Relaxed structures from a DFT study of a free-standing (101) film of 12 cation layers cut from polar orthorhombic (Pca21) ZrO2; polar axis c, with 3 H2O taken up on each face and 1 × (H⁺ taken off on the positive face and H⁺ added on the negative face) per 37 Å² cell

They can include metastable forms, forms that only their symmetry keeps from distorting, and reference structures, such as a clean host or a free molecule. Many lattices were held, and may come from another functional. Learned potentials proposed many of the starting structures, and made any amorphous part.

A film (12 H, 54 O and 24 Zr atoms), relaxed in r2SCAN+rVV10:
90
Lattice="5.0622 0 0 0 7.3253 0 0 0 39.4" pbc="T T F"
H 2.389 4.227 6.996
H 0.658 0.9 7.335
O 0.245 4.995 7.743
H 0.273 5.992 7.728
O 2.732 3.84 7.807
H 4.356 4.747 7.827
O 0.598 0.266 8.05
H 4.182 3.015 8.869
Zr 1.558 4.136 9.475
O 4.754 3.115 9.649
O 2.743 5.905 9.637
O 2.367 2.059 9.785
Zr 1.465 0.186 9.887
O 0.361 5.81 10.456
Zr 3.692 2.205 11.38
O 2.35 3.998 11.411
O 0.334 1.073 11.463
Zr 3.748 5.635 11.549
O 2.765 0.201 11.633
O 4.717 3.876 12.324
Zr 1.343 0.312 13.23
O 2.712 2.121 13.262
O 4.722 6.522 13.318
Zr 1.35 3.76 13.422
O 2.339 5.623 13.396
O 0.351 1.983 14.171
Zr 3.71 5.742 15.024
O 2.341 0.208 15.098
O 0.355 4.634 15.146
O 2.727 3.734 15.23
Zr 3.71 1.855 15.263
O 4.705 0.087 16.005
Zr 1.352 3.848 16.864
O 2.726 5.633 16.926
O 4.701 2.747 16.977
O 2.331 1.837 17.057
Zr 1.352 7.275 17.092
O 0.361 5.515 17.841
Zr 3.708 1.951 18.697
O 0.359 0.853 18.806
O 2.334 3.734 18.759
Zr 3.707 5.379 18.918
O 2.728 7.266 18.886
O 4.697 3.62 19.674
Zr 1.35 0.056 20.524
O 2.725 1.837 20.589
O 4.699 6.282 20.634
O 2.33 5.371 20.713
Zr 1.352 3.484 20.751
O 0.361 1.723 21.502
Zr 3.71 5.484 22.35
O 2.334 7.265 22.419
O 2.728 3.474 22.544
O 0.36 4.385 22.466
Zr 3.707 1.586 22.58
O 4.698 7.151 23.33
Zr 1.351 3.587 24.185
O 2.726 5.368 24.245
O 4.698 2.487 24.294
O 2.325 1.582 24.371
Zr 1.356 7.015 24.408
O 0.363 5.257 25.158
Zr 3.708 1.699 26.012
O 0.35 0.578 26.13
O 2.342 3.473 26.076
Zr 3.707 5.119 26.229
O 2.738 7.019 26.19
O 4.704 3.36 26.988
Zr 1.347 7.131 27.836
O 2.667 1.57 27.887
O 2.252 5.159 27.955
O 4.67 5.996 27.989
Zr 1.372 3.225 28.084
O 0.299 1.466 28.851
Zr 3.588 5.281 29.614
O 2.86 3.308 29.715
O 2.381 7.031 29.719
O 0.414 4.262 29.777
Zr 3.647 1.408 29.905
H 0.516 3.71 30.567
H 0.544 6.891 30.607
O 4.648 6.894 30.762
O 4.741 2.343 31.598
H 1.281 1.821 31.709
O 2.174 1.378 31.834
H 1.952 0.441 31.887
H 3.923 3.824 31.878
O 3.52 4.743 31.861
H 4.175 5.361 32.215
H 4.425 1.92 32.404

A film (12 H, 54 O and 24 Zr atoms), relaxed in r2SCAN+rVV10:
90
Lattice="5.0622 0 0 0 7.3253 0 0 0 39.2" pbc="T T F"
H 2.569 4.279 6.99
H 0.926 1.09 7.305
H 0.423 6.114 7.601
O 2.556 3.688 7.749
O 0.172 5.171 7.802
O 0.769 0.38 7.933
H 4.358 5.277 8.224
H 4.121 3.141 8.783
Zr 1.529 4.131 9.43
O 2.784 5.88 9.529
O 4.699 3.186 9.572
Zr 1.499 0.185 9.814
O 2.355 2.064 9.76
O 0.392 5.842 10.434
Zr 3.703 2.215 11.315
O 0.347 1.092 11.385
O 2.355 4.008 11.36
Zr 3.756 5.63 11.492
O 2.782 0.191 11.555
O 4.727 3.882 12.264
Zr 1.35 0.314 13.151
O 2.723 2.116 13.192
O 2.35 5.627 13.331
O 4.728 6.53 13.255
Zr 1.363 3.76 13.359
O 0.361 1.982 14.101
O 2.345 0.208 15.026
Zr 3.719 5.744 14.959
O 0.365 4.637 15.079
Zr 3.718 1.852 15.191
O 2.736 3.732 15.161
O 4.709 0.088 15.941
Zr 1.361 3.847 16.796
O 4.709 2.747 16.906
O 2.734 5.631 16.857
O 2.339 1.836 16.987
Zr 1.36 7.274 17.022
O 0.371 5.514 17.774
Zr 3.717 1.949 18.624
O 0.369 0.852 18.736
O 2.344 3.733 18.689
Zr 3.716 5.378 18.85
O 2.736 7.264 18.816
O 4.707 3.617 19.602
Zr 1.36 0.054 20.454
O 2.735 1.835 20.517
O 2.34 5.369 20.644
O 4.708 6.28 20.564
Zr 1.362 3.481 20.679
O 0.37 1.721 21.431
Zr 3.719 5.481 22.282
O 2.344 7.265 22.348
O 0.37 4.382 22.394
Zr 3.717 1.583 22.509
O 2.737 3.47 22.473
O 4.709 7.148 23.257
Zr 1.36 3.584 24.114
O 4.705 2.489 24.223
O 2.732 5.366 24.174
O 2.335 1.577 24.305
Zr 1.363 7.011 24.337
O 0.365 5.25 25.082
Zr 3.716 1.697 25.943
O 0.35 0.57 26.045
O 2.352 3.479 26.008
O 2.743 7.007 26.13
Zr 3.719 5.112 26.158
O 4.725 3.356 26.924
O 2.669 1.591 27.8
Zr 1.347 7.132 27.763
O 2.248 5.139 27.915
O 4.684 5.971 27.915
Zr 1.379 3.219 28.032
O 0.307 1.454 28.754
Zr 3.594 5.285 29.543
O 2.398 7.056 29.58
O 2.914 3.29 29.676
Zr 3.667 1.372 29.828
O 0.398 4.227 29.844
H 0.236 3.48 30.496
O 4.594 6.821 30.684
H 0.496 6.857 30.729
H 1.457 4.862 30.972
O 5.005 2.189 31.383
O 2.247 5.139 31.531
H 1.387 1.676 31.647
O 2.359 1.387 31.804
H 2.469 4.316 31.986
H 2.318 0.46 32.076
H 4.523 2.281 32.21

A film (12 H, 54 O and 24 Zr atoms), relaxed in r2SCAN+rVV10:
90
Lattice="5.0622 0 0 0 7.3253 0 0 0 39.6" pbc="T T F"
H 2.392 4.225 6.982
H 0.627 0.897 7.326
O 0.249 4.991 7.73
H 0.272 5.989 7.719
O 2.736 3.836 7.791
H 4.361 4.74 7.811
O 0.591 0.262 8.042
H 4.186 3.011 8.853
Zr 1.563 4.133 9.461
O 4.76 3.111 9.632
O 2.748 5.902 9.621
O 2.373 2.055 9.77
Zr 1.471 0.182 9.872
O 0.368 5.806 10.442
O 0.34 1.069 11.447
Zr 3.698 2.202 11.364
O 2.357 3.994 11.395
Zr 3.754 5.632 11.532
O 2.771 0.197 11.617
O 4.723 3.871 12.306
Zr 1.349 0.308 13.213
O 2.718 2.116 13.246
O 4.728 6.517 13.302
Zr 1.356 3.756 13.405
O 2.345 5.618 13.379
O 0.357 1.979 14.154
Zr 3.716 5.737 15.008
O 2.347 0.202 15.081
O 0.362 4.629 15.129
Zr 3.716 1.85 15.245
O 2.734 3.729 15.214
O 4.712 0.082 15.988
Zr 1.359 3.842 16.846
O 2.731 5.627 16.909
O 2.337 1.831 17.039
O 4.706 2.742 16.959
Zr 1.358 7.268 17.075
O 0.367 5.508 17.824
Zr 3.714 1.945 18.677
O 2.341 3.728 18.741
O 0.365 0.845 18.788
Zr 3.713 5.372 18.902
O 2.733 7.258 18.869
O 4.704 3.611 19.656
Zr 1.355 0.046 20.506
O 2.73 1.83 20.57
O 4.706 6.273 20.616
Zr 1.358 3.476 20.732
O 2.337 5.362 20.698
O 0.365 1.714 21.483
Zr 3.715 5.472 22.337
O 2.341 7.259 22.399
O 2.732 3.461 22.528
O 0.368 4.378 22.451
Zr 3.715 1.577 22.559
O 4.705 7.141 23.309
Zr 1.36 3.58 24.172
O 2.728 5.359 24.226
O 4.701 2.487 24.277
O 2.331 1.567 24.361
Zr 1.361 6.999 24.383
O 0.361 5.241 25.146
Zr 3.711 1.687 25.988
O 0.341 0.561 26.086
O 2.351 3.476 26.068
Zr 3.726 5.104 26.242
O 2.728 6.984 26.188
O 4.729 3.336 26.991
O 2.672 1.594 27.838
Zr 1.32 7.091 27.794
O 2.252 5.095 28.019
O 4.678 5.953 27.969
Zr 1.378 3.199 28.086
O 0.309 1.437 28.791
O 2.419 7.066 29.556
Zr 3.56 5.254 29.696
Zr 3.662 1.325 29.819
O 2.897 3.229 29.802
O 0.36 4.166 29.976
H 1.039 4.657 30.496
H 0.596 6.813 30.668
O 4.692 6.844 30.67
H 0.151 3.023 31.053
O 2.379 5.435 31.487
O 4.925 2.197 31.559
H 0.674 1.68 31.713
O 2.478 0.817 31.901
H 2.461 7.137 31.87
H 2.474 4.748 32.154
H 3.073 1.062 32.618
